DFT results

Formula, System, Theory, Remark, "Core-level C 1s binding energy (from the vacuum level of the adsorbate-free surface, calibrated to one measured line) [eV]"
a-SiO2 functionalized with OH at 4.1 groups/nm², "C atom (in a molecule with no bond to the surface; bonded to 3 H and N) of intact adsorbed MeNH2, coverage 0.69 per nm²", HSE06 ΔSCF on r2SCAN+rVV10 geometries, "its lab check passed, but had no case like this; one small patch, and a learned potential made the glass; the surface is metastable, as it has a lower form", 291.76